Simulation summary

Q: What does r2SCAN give for a (0001)-oriented W₃Mo₂ surface (R3̄m, no. 166) (thickness t = 13.6 Å)?
A: The mean distance to the nearest neighbour is 2.627 Å, the distance between the film's outermost nuclei is 12.17 Å and the shortest distance between two atoms is 2.461 Å.